Formula, Symmetry, Functional, Result
ZnTeO3, P63, "r²SCAN, static, by perturbation theory", powder's static d 2.25 pm/V; static d for like polarisations in the best direction 2.68 pm/V
rhombohedral SrBeSiO4, #146, "r²SCAN, static, by perturbation theory", powder's static d 0.90 pm/V; largest static d for like polarisations 1.32 pm/V